We ran AM05 on the neutral Si vacancy in stishovite (silica) (P4<sub>2</sub>/mnm, No. 136) (24-atom supercell, Si-rich conditions) (remark: doubtful: it includes the strain energy of another functional's geometry) and found that its E<sub>form</sub> is 13.79 eV.

We ran PBE+D3(BJ) on neutral Ta on the Te site (next to 3 Ta) in TiTaTe<sub>4</sub> (P-3m1, No. 164) (vs. pure elements, 24 atoms/cell) and found that its E<sub>form</sub> is 2.81 eV.

When the neutral N vacancy (site 4 of 4) in InAl<sub>5</sub>N<sub>6</sub> (R3, No. 146) (vs. pure elements, 24 atoms/cell) is calculated with PET-OMat-S (machine-learned potential), the E<sub>form</sub> is 4.80 eV.

We ran BLYP on the neutral Te vacancy (next to 3 Cd and 1 Mg) in ordered Mg<sub>0.5</sub>Cd<sub>0.5</sub>Te (R3m, No. 160) (vs. pure elements, 28 atoms/cell) (remark: doubtful: it includes the strain energy of another functional's geometry) and found that its E<sub>form</sub> is 1.71 eV.